HSE06 hybrid DFT run on K1 S4 Sb1 Sr2 (space group Cm, no. 8) finished: computed smallest direct band-gap energy E_g,dir = 2.17 eV
r2SCAN meta-GGA run on F7 Fr1 Rb2 Sn1 (space group P4/mbm, no. 127) finished: volume = 19.5 Å³ per atom
r2SCAN meta-GGA run on Be2 Ni1 Zn1 (space group Fm-3m, no. 225) finished: ρ_ph(300 K) along the best-conducting direction (r2SCAN) = 6.47 μΩ-cm, resistivity ratio of the least conductive to the most conductive direction at the r2SCAN level = 1, phonon-limited resistivity at 77 K from the Ziman formula (r2SCAN) = 0.78 μΩ-cm, phonon-limited TCR at 300 K = 0.41 % per K, τ_Drude (300 K, r2SCAN) = 10.8 fs, intraband plasma energy at the r2SCAN level = 8.38 eV
r2SCAN meta-GGA run on ordered TaW0.5Mo0.5 (space group Fm-3m, no. 225) finished: room-temperature resistivity = 6.3 μΩ-cm
r²SCAN+rVV10 run on Cl1 Cr1 Se1 (space group Pmma, no. 51) finished: computed isolated monolayer bandgap = 0.40 eV
r2SCAN meta-GGA run on Ti3MoC4 (space group P4/mmm) finished: volume = 10.1 Å³ per atom
r²SCAN+D4 run on Al1 Br4 Cl4 P1 (space group P-4m2, no. 115) finished: density ρ = 2.88 g/cm^3
r²SCAN+rVV10 run on Li2ZrN2 (space group P-3m1) finished: density ρ = 4.40 g/cm^3, decomposition energy ΔE_d (compound minus competing phases) = -116 meV atom⁻¹, cohesive energy per atom = 5.12 eV per atom